Computed values

compound & symmetry & method & result \\
\hline
VAg8 & I4/mmm & DFT-r2SCAN & electronic density of states near the Fermi level (within about 0.2 eV) 0.489 states/eV per atom; DOS spin polarization near E$_{F}$ 36.36 %; maximum atom-resolved spin moment 2.747 Bohr magnetons \\
Ni$_{2}$CuSb & #123 & DFT (LDA) & electronic density of states near the Fermi level (within about 0.2 eV) 0.716 states/eV per atom; average electron speed at the Fermi level 4.055 10⁵ m/s \\